Relaxed structures from a DFT study of these cases:
- tetrakis(dimethylamido)zirconium adsorbed on a full inhibitor layer of butanethiol (bound by BuSH → C4H9S* + ½ H2; 6.1 per nm²) on bare W(110)
- the reaction Zr(NMe2)4 → C8H23N4Zr* + H* (by C-H scission; Zr(NMe2)4 = tetrakis(dimethylamido)zirconium) at a full inhibitor layer of butanethiol (bound by BuSH → C4H9S* + ½ H2; 6.1 per nm²) on bare W(110)
- the reaction [C4H9S]* + Zr(NMe2)4 → NMe2* + [C4H9S]Zr(NMe2)3 (Zr(NMe2)4 = tetrakis(dimethylamido)zirconium) at a full inhibitor layer of butanethiol (bound by BuSH → C4H9S* + ½ H2; 6.1 per nm²) on bare W(110)
- the reaction Zr(NMe2)4 → Zr(NMe2)3* + NMe2* (Zr(NMe2)4 = tetrakis(dimethylamido)zirconium) at a full inhibitor layer of butanethiol (bound by BuSH → C4H9S* + ½ H2; 6.1 per nm²) on bare W(110)
- tetrakis(dimethylamido)zirconium adsorbed on a full inhibitor layer of butanethiol (bound by BuSH → C4H9S* + ½ H2; 6.1 per nm²), less one molecule per cell, on bare W(110)
- the reaction Zr(NMe2)4 → C8H23N4Zr* + H* (by C-H scission; Zr(NMe2)4 = tetrakis(dimethylamido)zirconium) at a full inhibitor layer of butanethiol (bound by BuSH → C4H9S* + ½ H2; 6.1 per nm²), less one molecule per cell, on bare W(110)
- the reaction [C4H9S]* + Zr(NMe2)4 → NMe2* + [C4H9S]Zr(NMe2)3 (Zr(NMe2)4 = tetrakis(dimethylamido)zirconium) at a full inhibitor layer of butanethiol (bound by BuSH → C4H9S* + ½ H2; 6.1 per nm²), less one molecule per cell, on bare W(110)
- the reaction Zr(NMe2)4 → Zr(NMe2)3* + NMe2* (Zr(NMe2)4 = tetrakis(dimethylamido)zirconium) at a full inhibitor layer of butanethiol (bound by BuSH → C4H9S* + ½ H2; 6.1 per nm²), less one molecule per cell, on bare W(110)

They can include metastable forms and reference structures, such as a clean host or a free molecule. Learned potentials proposed many of the starting structures, and made any amorphous part.

A slab (C32H72S8W84), relaxed in r2SCAN+rVV10 with the first 42 atoms held:
196
Lattice="12.9382 0 0 -5.9863 11.47 0 0 0 27.5" pbc="T T F"
W 3.862 0.273 6
W 11.586 0.819 6
W 6.373 1.365 6
W 1.159 1.912 6
W 8.883 2.458 6
W 3.669 3.004 6
W -1.545 3.55 6
W 6.179 4.096 6
W 0.965 4.643 6
W 8.69 5.189 6
W 3.476 5.735 6
W -1.738 6.281 6
W 5.986 6.827 6
W 0.772 7.374 6
W 8.497 7.92 6
W 3.283 8.466 6
W -1.931 9.012 6
W 5.793 9.558 6
W 0.579 10.104 6
W -4.635 10.651 6
W 3.09 11.197 6
W 0 0 8.235
W 7.724 0.546 8.235
W 2.51 1.092 8.235
W 10.235 1.639 8.235
W 5.021 2.185 8.235
W -0.193 2.731 8.235
W 7.531 3.277 8.235
W 2.317 3.823 8.235
W 10.042 4.37 8.235
W 4.828 4.916 8.235
W -0.386 5.462 8.235
W 7.338 6.008 8.235
W 2.124 6.554 8.235
W -3.09 7.101 8.235
W 4.635 7.647 8.235
W -0.579 8.193 8.235
W 7.145 8.739 8.235
W 1.931 9.285 8.235
W -3.283 9.832 8.235
W 4.441 10.378 8.235
W -0.772 10.924 8.235
W 3.857 0.274 10.454
W 11.584 0.814 10.485
W 6.376 1.357 10.459
W 1.167 1.914 10.489
W 8.882 2.465 10.464
W 3.682 3.003 10.457
W -1.548 3.558 10.489
W 6.17 4.101 10.459
W 0.958 4.629 10.481
W 8.693 5.185 10.454
W 3.465 5.728 10.496
W -1.745 6.292 10.457
W 5.982 6.825 10.465
W 0.77 7.36 10.496
W 8.488 7.919 10.46
W 3.278 8.459 10.453
W -1.922 9.007 10.459
W 5.8 9.566 10.486
W 0.579 10.1 10.466
W -4.628 10.654 10.464
W 3.094 11.207 10.486
W 7.71 0.553 12.619
W 2.513 1.083 12.623
W 5.017 2.171 12.644
W -0.226 2.678 12.604
W 7.512 3.27 12.643
W 10.03 4.368 12.622
W 4.826 4.93 12.646
W 7.337 5.994 12.647
W 2.164 6.62 12.617
W -3.1 7.091 12.643
W -0.567 8.198 12.646
W 7.158 8.731 12.618
W -3.281 9.812 12.645
W 4.412 10.33 12.623
W -0.784 10.917 12.646
W 4.632 7.626 12.688
W 1.915 9.273 12.688
W 10.207 1.628 12.772
W 2.338 3.802 12.771
W -0.416 5.471 12.772
W 6.955 11.442 12.767
S 0.58 4.007 14.411
S 11.177 0.138 14.503
S 9.051 3.13 14.542
S 4.122 3.465 14.524
S -1.536 6.893 14.522
S 6.377 7.264 14.491
S 0.784 10.652 14.491
S -4.1 11.116 14.549
H 3.84 0.437 15.73
H 6.62 1.253 15.703
H 8.284 8.097 15.696
H 5.864 4.564 15.787
H 8.873 5.208 15.758
H -1.299 8.935 15.795
H 4.608 8.974 15.845
H 3.127 9.866 15.84
C 7.15 0.324 15.936
H 8.223 0.527 15.914
C 7.216 8.137 15.93
H 6.899 9.182 15.902
C 2.776 0.465 15.984
H 2.456 1.51 16.002
C 9.399 4.276 15.986
C 4.8 4.415 15.996
H 10.473 4.477 15.983
H 4.3 5.387 15.981
C -0.985 7.908 16.002
H 0.107 7.868 15.997
C 0.614 4.079 16.26
C 4.855 11.062 16.27
C 4.077 9.77 16.375
H 0.402 1.96 16.549
H -1.111 2.831 16.548
H 1.672 4.14 16.527
H 0.129 5.023 16.52
H 10.314 0.437 16.723
H 5.846 10.995 16.73
C -0.072 2.886 16.893
H 5.045 2.665 17.211
H 7.848 3.455 17.219
H 7.246 6.429 17.227
H -2.685 7.413 17.213
C 6.867 7.459 17.238
H -3.141 10.183 17.221
H -0.368 11.017 17.221
C 0.719 11.165 17.24
C 4.56 3.646 17.279
C 8.932 3.621 17.271
C -1.591 7.359 17.277
H 5.779 7.376 17.331
H 1.155 10.165 17.334
H -4.633 11.089 17.349
C -3.544 11.203 17.269
H 9.381 2.623 17.353
H 3.489 3.441 17.395
H -1.353 6.293 17.374
H 3.576 7.24 17.379
H 2.074 8.143 17.372
C 3.819 9.349 17.82
C 3.035 8.044 17.885
H 3.271 10.14 18.344
H 4.044 0.594 18.427
H 8.174 0.715 18.434
H 6.625 1.518 18.387
C -0.026 2.967 18.417
H 6.14 4.561 18.418
H 8.852 5.436 18.428
H 8.511 8.264 18.377
H -1.363 9.154 18.442
H 4.771 9.24 18.351
H 7.064 9.238 18.428
C 2.962 0.446 18.513
C 7.093 0.53 18.457
C 5.061 4.392 18.512
C 9.279 4.431 18.515
H 4.605 5.387 18.542
C -1.104 8.093 18.523
C 7.42 8.201 18.452
H 2.529 1.451 18.551
H 10.364 4.574 18.552
H -0.01 8.055 18.557
H 1.018 3.035 18.743
H -0.503 3.897 18.745
H -0.218 0.84 18.785
H 11.187 1.708 18.789
H 2.842 7.731 18.914
C -0.7 1.775 19.083
H 5.203 2.652 19.808
H 7.721 3.631 19.8
C 4.757 3.65 19.807
C 8.805 3.769 19.802
H 7.382 6.522 19.829
H -2.77 7.546 19.808
C -1.677 7.51 19.808
C 7.02 7.552 19.77
H -2.899 10.173 19.804
C -3.348 11.169 19.801
H -0.349 11.159 19.835
C 0.729 11.332 19.773
H 9.26 2.783 19.927
H 3.679 3.526 19.939
H -1.387 6.462 19.924
H 5.932 7.521 19.873
H 1.22 10.359 19.869
H -4.427 11.04 19.918
H -0.659 1.843 20.172
H 7.006 0.471 20.631
H 7.423 8.098 20.626
H 3.007 0.235 20.678
H 5.14 4.189 20.677
H 9.064 4.368 20.678
H -1.324 8.054 20.686
